compound, space group, case, theory, calculated minimum vertical band gap [eV], lab value
Sc4SnO8, #12, -, DD-r2SCANH, 6.954, -
CaGeBr4, #12, -, vdW-DF2, 2.731, -
BFCl2, Cmcm, -, RS-DDH, 9.858, -
WS2, #194, lattice fixed to that of WSe2, HISS+SOC, 1.461, "unstrained WS2 (P63/mmc): smallest direct gap 1.98 eV (300 K, A exciton transition energy, exciton binding not added)"
Li2O, #136, -, LDA, 3.462, -
PbAl2ZrO6, #164, -, TM, 1.140, -
Mg4SeTe3, #160, -, HISS, 3.203, -
InGa2AlP2As2, Cm, -, HSE, 1.696, -
ScBiO3, #9, -, HSE, 3.925, -
RbK2NaCl4, #10, -, HSE12s, 6.300, -
PbZnSe2, #186, -, GGA-PBEsol, 1.314, -
Na2PbCdCl6, R3, +0.5% uniaxial strain along [1-100], evGW0@PBEsol, 5.845, -